Simulation summary

hexagonal tricopper phosphide, neutral V_Cu (site 4 of 4), 24-atom cell
functional: r2SCAN
D(E) averaged from about 0.4 eV below to about 0.4 eV above EF: 0.165 states/eV per atom

Rh3Pt7, slab cut parallel to the (100) plane, about 14 Å thick ({110} on the underlying cubic axes), with Pd for the outermost Pt
functional: HSE06
theoretical band gap: 0.00 eV

Sr2As (I4/mmm), neutral Sr vacancy (9-fold site), 30-atom cell
functional: LDA
largest local magnetic moment (spin contribution): 0.006 μB

ZnIr2Sn2 (P-3m1, trigonal), (10-11) face, 12.4 Å film
functional: LDA
D(E) averaged from about 0.2 eV below to about 0.2 eV above EF: 0.442 states/eV per atom

HfPb5O8 (P1, triclinic), middle pair
functional: PET-OMat-S (machine-learned potential)
remark: doubtful: the cells may differ in a second way, such as a distortion that only some of them made, so their differences needn't come from the stated change
pair interaction energy E_int (negative values indicate attraction): 1.905 eV

Mg2Y3Ag (P4/mmm, tetragonal)
functional: r2SCAN
D(E) averaged from about 0.4 eV below to about 0.4 eV above EF: 0.875 states/eV per atom

RbKAgP (P21/m), neutral Rb-on-Ag antisite, 32-atom cell
functional: PBEsol
theoretical largest gap near EF: 0.681 eV
theoretical occupied-unoccupied gap: 0.681 eV

RbHgBiBr6 (P312, trigonal), (11-20) face, 14.6 Å film
functional: LDA
VBM depth below vacuum: 6.83 eV

Y5Ga2Sn (Fmmm), neutral Sn-on-Ga antisite, 32-atom cell, from the pure elements
functional: HSE06
remark: doubtful: it includes the strain energy of another functional's geometry
E_form: -0.28 eV

BaInGa2Ge (C2, monoclinic), (100) face, 7.2 Å film
functional: AM05
workfunction: 3.38 eV

Ba2Ga3Al4Ge (P-4m2, tetragonal), Bi_Ge, 1 in 4
functional: r2SCAN+rVV10
ΔE_sub: 0.67 eV

Ca3Pt3Cu (Cmcm, orthorhombic), Au_Cu, 1 in 6
functional: optPBE-vdW
D(E) averaged from about 0.4 eV below to about 0.4 eV above EF: 0.411 states/eV per atom

Mo7Ag (C2/m, monoclinic), neutral V_Mo (site 2 of 4), 32-atom cell, Ag-rich
functional: HSE06
remark: doubtful: it includes the strain energy of another functional's geometry
E_form: 3.02 eV

Ba2Sr7 (P-3m1, trigonal), (10-11) face, 10.5 Å film
functional: HISS
remark: doubtful: it includes the strain energy of another functional's geometry
surface energy γ: 0.34 J/m^2

K2Li3Br5 (C2/m, monoclinic), neutral V_Br (site 3 of 3), 30-atom cell
functional: PBEsol
remark: doubtful: the cell's symmetry or starting geometry may have kept it from a lower structure
mean outward NN displacement Δr around the defect: 0.315 Å
maximum displacement of a host atom from its unrelaxed position: 0.719 Å

TiCuSn4 (P4/mcc, tetragonal)
functional: PBEsol
cell parameter a: 6.807 Å
c lattice constant: 5.314 Å
D_calc: 7.906 g/cm³
nearest-neighbor distance averaged over all atoms: 2.795 Å
shortest nearest-neighbor distance: 2.657 Å

TiRu2Ge, slab cut parallel to the (110) plane, about 8 Å thick, with Sn for the outermost Ge
functional: r2SCAN
D(E) averaged from about 0.2 eV below to about 0.2 eV above EF: 0.508 states/eV per atom

Hg5Se2Te3 (I-4m2, tetragonal), (100) face, 6.8 Å film
functional: PBEsol
CBM depth below vacuum: 4.49 eV

FeCoPd2P2 (P-4m2, tetragonal)
functional: MACE-MPA-0 (machine-learned potential)
arithmetic mean of the Voigt and Reuss shear moduli: 66.18 GPa
isotropic Young's modulus in the Voigt–Reuss–Hill (VRH) scheme: 175.8 GPa
stiffness matrix element C11: 255.3 GPa
stiffness matrix element C12: 135.6 GPa
stiffness matrix element C13: 113.5 GPa
stiffness matrix element C33: 297.4 GPa

SrZrPt2, slab cut parallel to the (110) plane, about 10 Å thick (on the ordered crystal's own axes), with Ba for the outermost Sr
functional: r2SCAN
D(E) averaged from about 0.2 eV below to about 0.2 eV above EF: 0.541 states/eV per atom

Hf2PdSi2 (P4/mbm, tetragonal), Ti_Hf, 1 in 12
functional: r2SCAN
ΔE_sub: 0.25 eV

Ti4V3C2N5 (P-1, triclinic), neutral Vac_V (next to 2 C and 4 N), 28-atom cell
functional: r2SCAN
mean outward NN displacement Δr around the defect: 0.063 Å
maximum displacement of a host atom from its unrelaxed position: 0.143 Å

Zn5Se4Te (Cm, monoclinic)
functional: HSE06
theoretical largest gap near EF: 1.871 eV
theoretical occupied-unoccupied gap: 1.871 eV

Y6AsN2S2 (C2/m, monoclinic), Ti_Y (site 1 of 2), 1 in 24
functional: r2SCAN
cell parameter a: 6.428 Å
lattice constant b: 11.19 Å
c lattice constant: 6.540 Å
average distance from the dopant site to its 5 nearest neighbors: 2.507 Å
relative variation of the volume per atom: -1.144 %